Calculated properties

Calculations on CuAl [C2/m] (0.2 at.% excess Cu, cell with β = 125°) with PBEsol + dilute-defect thermodynamics (remark: the same calculation in r2SCAN missed its lab check on diffusion in compounds; a lower path may exist) yield an apparent a-axis diffusion activation energy at 300 °C, Al antisite–vacancy complex mechanism, formation plus migration of 2.84 eV and an apparent a-axis diffusion activation energy at 300 °C, Cu antisite–vacancy complex mechanism, formation plus migration of 2.31 eV. Calculations on the coherent twin boundary with (111) as the twin plane in zinc telluride ZnTe [F4̄3m, no. 216] (a rotation twin, under 2% compressive biaxial strain in the plane) with HSE06 on r²SCAN geometries (remark: not checked against measurements) yield a planar fault energy of 5.7 mJ/m². With RPBE//r²SCAN+rVV10, we obtain for the reaction GeH3* → GeH2* + H* (decomposition of an adsorbed fragment; the group's H moves to a surface Si atom that is bonded to its site, and its Ge atom bonds to a surface Si atom that is bonded to its site) at neighbouring atoms of two dimers in one row (Si-GeH3 and Si-H) on Si(001)-(2×1) with no spectator adsorbates around the reaction site (2.36 nm² cell) (remark: not checked against measurements) an energy of reaction to the product, lowest-energy site found of -0.95 eV. Calculations on a pair of neutral Si and Sc atoms in vacuum (lowest electronic state found, spin-unrestricted) with scalar-relativistic r²SCAN yield a ⟨S^2⟩ at 1.6 Å separation of 0.76, a ⟨S^2⟩ at 1.8 Å separation of 0.76, a ⟨S^2⟩ at 2 Å separation of 0.77 and a ⟨S^2⟩ at 2.2 Å separation of 1.17. With RPBE//rev-vdW-DF2, we obtain for an adlayer of CN on Si-terminated HfSi(210) (axes b < c < a) (1.07 nm² cell) (remark: not checked against measurements; at best metastable in rev-vdW-DF2) an E_f/adsorbate (mean) at 7.5 per nm², gas references CH₄, NH₃ and H₂ of 3.03 eV. With HSE06 on r²SCAN+rVV10 geometries, we obtain for a free-standing (0001) film of 4 cation layers cut from wurtzite (P63mc) ZnO (2×2 cell, with 1 × (O²⁻ added on the positive face and O²⁻ taken off on the negative face) per 36 Å² cell) (remark: not checked against measurements; the k-mesh can miss a band edge) an ionization energy at the positive polar face of 6.68 eV, an ionization potential (IP) of the negative polar face of 6.63 eV, a P+ surface electron affinity of 5.25 eV, an E_ea (negatively polarised face) of 5.20 eV and a theoretical band gap (counting any surface states) of 1.43 eV. Calculations on a freestanding 0.74 nm thick membrane with (111) surface orientation, made of intermetallic NiAl [Pm3̄m, no. 221] (9 atomic layers, both faces Al-terminated, with 7.1 F atoms/nm² adsorbed in an ordered layer on the top face, 300 K, current along [10-1]) with RPBE on rescaled r²SCAN geometries (remark: not checked against measurements) yield a ballistic conductance per unit width for a Fermi level shift of -0.2 eV of 7.21 G₀/nm, a ballistic conductance per unit width for a Fermi level shift of -0.1 eV of 8.02 G₀/nm, a ballistic conductance per unit width for a Fermi level shift of +0.1 eV of 10.2 G₀/nm and a ballistic conductance per unit width for a Fermi level shift of +0.2 eV of 10.2 G₀/nm. With optB86b-vdW, we obtain for a vdW bilayer of InSe with zero twist angle and AbbA BccB stacking (at +1% biaxial strain, sites lettered from the bottom, anions in capitals) (remark: not checked against measurements; sensitive to the choice of valence shells) a perpendicular distance between facing atomic planes of neighbouring layers of 2.985 Å. With HSE06, we obtain for an In atom occupying a C lattice site (InC) in 4H-SiC [P6₃mc, no. 186] (on the 2b site with 4 Si neighbours at a mean 1.88 Å) (remark: not checked against measurements) a full width at half maximum of the emission band at 300 K for hole capture at charge -1 of 0.41 eV. Calculations on the second intermediate in the aqueous cleavage of the Si-N bond of Si(NH2)2F-NHSiH3 (a cluster model of silicon nitride) by water (1 further explicit water, in pure water, associative path; at this point: adduct) with B3LYP-D4/C-PCM yield a silicon–nitrogen separation along the bond to the leaving group of 1.970 Å, a new Si–O bond length of 1.634 Å and an angle subtended at the central atom by the added group and the leaving group of 93 degrees. With r²SCAN+rVV10, we obtain for Ti(NMe2)4 adsorbed on Si0.5Ge0.5(100)-(2×1), with one Cl on each dimer atom (coverage 0.82 per nm², reacted: split into TiC6H18N3Cl (with Cl from the surface, unbound) and C2H6N (on Si), 1 Ti-N bond opened) (remark: not checked against measurements; one random arrangement of the alloy; other products may be lower) a reactive adsorption energy E_ads vs. gas-phase adsorbate (more negative = stronger binding) of -1.63 eV. With DD-RSH-CAM, we obtain for Si on O's site in B-Ta2O5 [C2/c] (on the 4e site with 2 Ta neighbours at a mean 1.91 Å) a nearest-neighbour distance d_NN of Si (neighbour: O), charge +6 of 1.73 Å, an off-centre displacement of the Si atom at charge +6 of 1.97 Å, a nearest-neighbour distance d_NN of Si (neighbour: O), charge +2 of 1.68 Å, an off-centre displacement of the Si atom at charge +2 of 2.01 Å, a nearest-neighbour distance d_NN of Si (neighbour: O), charge +1 of 1.68 Å and an off-centre displacement of the Si atom at charge +1 of 2.00 Å.